* clean Ge(001)-2×1, strained by −3.0% in its plane, reaction SiH2Cl2(g) → SiHCl2* + H* (dissociative adsorption) at the two atoms of one dimer (bare Ge and bare Ge), 2.41 nm² cell: r2SCAN+rVV10 (remark: not checked against measurements) adsorption energy before reaction (negative if bound) -0.43 eV, ΔE_rxn from the separated reactants to the product -1.75 eV